At the HSE06 level, substitutional Mo on the Os site in GdOs₂Si₂ (space group I4/mmm) (substitution level 1/10) shows a substitution energy of 1.47 eV.
At the HSE06 level, substitutional Zn on the Al site in Ti₂WAl (space group P4/mmm) (substitution level 1/8) shows a substitution energy of 0.73 eV.